reaction IrCp(CO)2* → Ir(CO)2* + (Cp)* on Ir(211) precovered with 7.7 NH per nm², 1.82 nm² of surface per periodic cell / r²SCAN+rVV10//rev-vdW-DF2 (remark: the same calculation in rev-vdW-DF2 missed its lab check on clean surfaces' barriers; the barrier may be too high, as the path starts above the reactants' lowest state) / activation barrier from the adsorbed reactant 0.48 eV / energy of the transition state relative to the gas-phase reactant -2.93 eV
the reaction Ru(C2H4)F4* → RuF4* + C2H4* on Al/Ru-terminated RuAl(110) / RPBE//rev-vdW-DF2 (remark: only an estimate, as no saddle converged) / activation barrier from the adsorbed reactant 0.55 eV
reaction Al(N(CH3)2)(dmap)* → Al(N(CH3)2)* + dmap* on Al-terminated Ni2Al3(10-11), dmap: 1-dimethylamino-2-propoxide / rev-vdW-DF2 (remark: this method missed its lab check) / activation barrier from the adsorbed reactant 1.79 eV
SiI₃(ads) → SiI₂(ads) + I(ads) on NiSi(010) (Ni/Si termination, b < a < c) / optB88-vdW//rev-vdW-DF2 (remark: the same calculation in rev-vdW-DF2 missed its lab check; an adsorbate has partly split) / activation barrier from the adsorbed reactant 0.14 eV
*CH₃OH → *CH₂OH + *H on Ru(0001) predosed with oxygen to 5.9 atoms nm⁻², 1.02 nm² of surface per periodic cell / r²SCAN+rVV10//rev-vdW-DF2 (remark: the same calculation in rev-vdW-DF2 missed its lab check on clean surfaces' barriers; the barrier may be too high, as the path starts above the reactants' lowest state) / activation barrier from the adsorbed reactant 1.09 eV / reverse activation barrier from the separately adsorbed products 0.56 eV / energy of the transition state less that on the clean surface, both relative to the gas 0.16 eV
Mo–(CH₃)₃CN bond scission step Mo((CH₃)₃CN)2(N(CH₃)₂)2* → Mo((CH₃)₃CN)(N(CH₃)₂)2* + (CH₃)₃CN* on an Mo(321) surface carrying 5.4 Al atoms nm⁻², 1.67 nm² of surface per periodic cell / optB88-vdW//rev-vdW-DF2 (remark: the same calculation in rev-vdW-DF2 missed its lab check on clean surfaces' barriers) / activation barrier from the adsorbed reactant 0.17 eV / energy of the transition state relative to the gas-phase reactant -2.86 eV
Hf(NH₂)(HF)F₂* → Hf(NH₂)F₂* + HF* on Hf/N-terminated HfN(100) / rev-vdW-DF2 (remark: this method missed its lab check; freeing the products takes more than this barrier; a reactant or product has no intact minimum) / activation barrier from the adsorbed reactant 0.01 eV
reaction C2H4* → 2 CH2* on Al/Cu-terminated θ-CuAl2(101) / optB88-vdW//rev-vdW-DF2 (remark: the same calculation in rev-vdW-DF2 missed its lab check; the saddle has no imaginary mode on a rigid slab) / activation barrier from the adsorbed reactant 0.93 eV / energy of the transition state relative to the gas-phase reactant 0.38 eV